formula, space group, method, density of states within about 0.4 eV of the Fermi energy [states/eV per atom]
Mg2RhGa, P63/mmc, r2SCAN, 0.497